Computed values

[DFT (r2SCAN)] ZnSiN2 (P-6m2, hexagonal) (remark: doubtful: it includes the strain energy of another functional's geometry): formation energy = 0.42 eV per atom
[PBE+D3(BJ)] Hg2PbS2Se (I-4m2, tetragonal): volume = 30.2 Å³ per atom
[DFT (PBEsol)] indium sulfide InS, two-dimensional (2D) nanosheet, uniaxial ΔL/L_0 = +1.6% along the in-plane direction orthogonal to a shortest lattice vector: ionization energy = 6.35 eV
[PET-MAD-S 1.6 (machine-learned potential)] gallium aluminum phosphide GaAl2P3 (I-4m2, tetragonal): elastic constant C44 = 62.45 GPa, Poisson's ratio (Hill average) = 0.249, Vickers hardness (empirical estimate) = 7.235 GPa, longitudinal speed of sound in a polycrystal = 6.991 km/s, transverse speed of sound in a polycrystal = 4.041 km/s, elastic Debye temperature = 488.5 K
[SCAN] ordered PbTe0.5S0.5 (P4/mmm, tetragonal) (remark: without LO-TO splitting): highest zone-center phonon = 90 cm⁻¹
[GFN1-xTB (tight binding)] Sn (Imma, orthorhombic), ε_biax = -3% in the (001) plane (remark: doubtful): energy relative to the unstrained cell = 36.40 meV/atom, mean in-plane stress, positive in tension = -9.146 GPa
[DFT (PBEsol)] SnSSe, sheet, +1.6% biaxial strain in its plane (remark: doubtful): electron affinity = 5.47 eV
[DFT (PBEsol)] ordered ZnSn0.5Si0.5O3 (R3, rhombohedral): hole mass (harmonic mean over directions) = 2.117 m_e
[DFT (PBEsol)] MnSb (P63/mmc), started as P63/mmc: lattice constant a = 3.988 Å, lattice constant c = 5.458 Å, density = 7.807 g/cm³, mean distance to the nearest neighbour = 2.676 Å, shortest distance from Mn to another atom = 2.676 Å; vs expt.: a = 4.12, c = 5.78 Å (NiAs type, composition may deviate from nominal), density = 6.9 g/cm³
[MACE-MPA-0 (machine-learned potential)] ScAlN2 (P4/mmm), +0.8% biaxial strain in the (110) plane: volume = 10.3 Å³ per atom
[DFT (PBE)] zirconium molybdenum nitride ZrMoN2 (P-3m1, trigonal): density of states within about 0.2 eV of the Fermi level = 0.325 states/eV per atom, mean Fermi velocity = 3.483 10⁵ m/s
[PET-MAD-S 1.6 (machine-learned potential)] ordered Ga0.2Al0.8As (R3m, rhombohedral), ε_biax = +1.2% in the (0001) plane: energy relative to the unstrained cell = 3.210 meV/atom, mean in-plane stress, positive in tension = 1.810 GPa